{"formula": "cyclo-C(CH₂CH₃)(O)CCHCHCH adsorption structure on Ru(101̄5)", "xc": "r2SCAN+rVV10//rev-vdW-DF2", "remark": "the same calculation in rev-vdW-DF2 missed its lab check", "energy of formation from CH₄(g), H₂O(g) and H₂(g) [eV]": 6.09}